First-principles data

Task: estimate the r2SCAN result for BaCaAu10 in Pmmm.
Answer: reflectance at 450 nm 45 %, reflectance at 550 nm 56 %, reflectance at 633 nm 63 % and reflectance at 650 nm 62 %

Q: What does r2SCAN give for Sc₃Pt₄In in R3̄m, #166?
A: The bandwidth of hyperbolic dispersion is 0.00 eV and the absorptive part ε2 of the interband dielectric function averaged from 800 to 2500 nm is 38.

Q: What does r2SCAN give for InGaSnO₅ in P2/m, #10?
A: The C44 is 71.1 GPa, the C55 is 54.7 GPa, the C66 is 73.2 GPa, the C15 is 31.2 GPa, the C25 is -4.5 GPa and the C35 is 0.8 GPa.

Q: What does r2SCAN give for Cr₂Co₃Ir₃ in P6̄m2, #187?
A: The mean Bader effective charge QB of Cr is 0.95 e, the mean Bader effective charge QB of Co is 0.12 e and the mean Bader effective charge QB of Ir is -0.76 e.